{"compound": "La2Pt2In", "space_group": "P4/mbm, No. 127", "method": "r2SCAN", "bulk modulus K [GPa]": 88}
{"compound": "Sr2BiOsO6", "space_group": "C2/m, No. 12", "method": "r2SCAN", "largest local moment [μB]": 1.37, "magnetisation μ0M [T]": 0.00, "energy advantage of parallel spin alignment over the best alternative arrangement [meV per magnetic atom]": -38}
{"compound": "Th2ZrO6", "space_group": "Fmm2", "method": "HSE06", "calculated energy gap [eV]": 5.07}
{"compound": "NaMnRuBr6", "space_group": "P312, No. 149", "system": "double counting: following, kelvin: 600", "method": "PBEsol+DMFT at 600 K", "magnetic-ion contribution to the states at the poorer edge of that gap [%]": 76}